Calculated properties

Task: estimate the MACE-MPA-0 (machine-learned potential) result for CoAgCu2 (space group C2/m) (+3% biaxial strain in the (001) plane).
Answer: volume 13.6 A^3/atom